Within HSE06+BSE, TeP2O6F2 (P-3) is found to have a binding energy Eb of the lowest-energy direct exciton of 0.908 eV, an energy of the lowest optically active exciton of 4.227 eV and a refractive index at λ = 589 nm from the Bethe–Salpeter equation of 1.918.
SiCl3 (R-3) (at 6 GPa) was studied in HSE06+BSE, where its binding energy Eb of the lowest-energy direct exciton equals 1.202 eV, its energy of the lowest optically active exciton equals 5.062 eV and its refractive index at λ = 589 nm from the Bethe–Salpeter equation equals 1.962.
Sr2Sc2O5 (C2/m, no. 12) was studied in HSE06+BSE, where its binding energy Eb of the lowest-energy direct exciton equals 0.627 eV, its energy of the lowest optically active exciton equals 4.485 eV and its refractive index at λ = 589 nm from the Bethe–Salpeter equation equals 2.031.
Within HSE06+BSE, lanthanum tantalate (LaTaO4) (I41/a, no. 88) ((001) in-plane biaxial strain of +3.6%) (remark: doubtful) is found to have a binding energy Eb of the lowest-energy direct exciton of 0.836 eV, an energy of the lowest optically active exciton of 5.593 eV and a refractive index at λ = 589 nm from the Bethe–Salpeter equation of 2.089.
Within G0W0+BSE, pentalithium aluminate (Li5AlO4) (P2/m, no. 10) is found to have a binding energy Eb of the lowest-energy direct exciton of 0.998 eV, an energy of the lowest optically active exciton of 7.039 eV and a refractive index at λ = 589 nm from the Bethe–Salpeter equation of 1.730.
TlAsF4 (C2, no. 5) was studied in HSE06+BSE, where its binding energy Eb of the lowest-energy direct exciton equals 1.380 eV, its energy of the lowest optically active exciton equals 4.435 eV and its refractive index at λ = 589 nm from the Bethe–Salpeter equation equals 1.879.
Within HSE06+BSE, CsRbCaCl4 (I4mm, no. 107) ((001) in-plane biaxial strain of -2.4%) is found to have a binding energy Eb of the lowest-energy direct exciton of 1.060 eV, an energy of the lowest optically active exciton of 5.457 eV and a refractive index at λ = 589 nm from the Bethe–Salpeter equation of 1.763.
Within HSE06+BSE, thoria (ThO2) (Fm-3m, no. 225) (under 6 GPa) (remark: doubtful) is found to have a binding energy Eb of the lowest-energy direct exciton of 0.508 eV and a refractive index at λ = 589 nm from the Bethe–Salpeter equation of 2.190. Measurements on ThO2 (Fm-3m) at ambient pressure find a refractive index of 2.1113 (at 589 nm).